Computed values

## monoclinic Bi4Fe2O9 (bismuth iron oxide) (No. 5)
r²SCAN+rVV10 results
formation energy: -1.38 eV per atom

## monoclinic intermetallic NiAgZnBi2 (No. 8)
r²SCAN+rVV10 results
formation energy: -0.02 eV per atom

## MAB phase Mn2AlB2 (Cmmm)
r²SCAN results
formation energy: -0.40 eV per atom

## melilite-type strontium magnesium disilicate
r²SCAN results
formation energy: -3.25 eV per atom
measured: formation enthalpy -921.74 kcal/mol (298 K)